Computed values

MACE-MPA-0 (machine-learned potential) predicts that CoCu (P4/mmm) has a compression modulus of 163 GPa.
PBE predicts that Ge<sub>Al</sub> (site 1 of 2) in rhombohedral aluminium carbide (substitution level 1/16) (remark: doubtful) has a total spin moment per cell of 0.123 μB and a largest single-site spin moment (m<sub>max</sub>) of 0.021 μB.
HSE06+D3(BJ)-ATM gives ordered Cd<sub>0.5</sub>Hg<sub>0.5</sub>S<sub>0.5</sub>Te<sub>0.5</sub> (R3m) a calculated bandgap energy of 0.00 eV.
PET-MAD-S 1.6 (machine-learned potential) predicts that Ga4InAlAs6 (C222) has an E<sub>f</sub> of -0.45 eV/atom.
HSE06 gives a (010) slab of Mg<sub>2</sub>SnS<sub>3</sub> (Immm) (8.2 Å slab) a calculated minimum direct band gap of 1.807 eV.
rev-vdW-DF2 predicts that ordered PtS<sub>0.6</sub>Se<sub>1.4</sub> (P3m1) has a lattice parameter a of 3.721 Å and a c of 24.88 Å.
r2SCAN+D3(BJ) gives a two-dimensional crystal of InSb<sub>2</sub>S<sub>4</sub>Cl (C2/m) (2-layer) a cleaving energy of 0.46 J m-2.
PET-OMat-S (machine-learned potential) predicts that RuNiAl<sub>4</sub> (R-3m) has an E<sub>f</sub> of -0.38 eV/atom.
PBEsol predicts that a film with its surfaces parallel to the (001) planes of CoPd (slab thickness ca. 9 Å, Miller indices {311} in the underlying cubic lattice, Ir substitution at the outermost Pd positions) has a work function of 5.47 eV.
HSEsol gives a sheet of GePtS2Se2 (P2/m) (1 layer) a calculated bandgap energy of 1.79 eV.
PBEsol gives SnPbF<sub>4</sub> (P4/mmm) a compression modulus of 78 GPa.
PBEsol gives a two-dimensional crystal of MnBi<sub>2</sub>Te<sub>4</sub> a calculated maximum bandgap in the neighbourhood of the Fermi energy of 0.503 eV and a calculated HOMO-LUMO energy gap ΔE<sub>HL</sub> of 0.503 eV.
PBE predicts that LiNbSO (Pmm2) has a density of states within about 0.4 eV of the Fermi energy of 0.355 states/eV per atom.
PBE gives a (110) slab of indium (Im-3m) (8.1 Å slab) a work function of 3.90 eV. When In (I4/mmm) is measured, the work function is 4 eV.
HSE06 predicts that a two-dimensional crystal of ordered In<sub>0.5</sub>Al<sub>0.5</sub>Se has an ionisation energy of 5.79 eV.
SevenNet-0 (machine-learned potential) predicts that Te<sub>Br</sub> (site 3 of 3) in cesium tetrabromozincate (Pnma) (substitution level 1/16) has a ΔE<sub>sub</sub> of 2.32 eV.